## Ti(0001) (P63/mmc) on a BaAl2O4(0001) (P6322) substrate
r²SCAN+rVV10 results
remark: this method failed a lab check: work of separation
ideal work of separation: 2.50 J m⁻²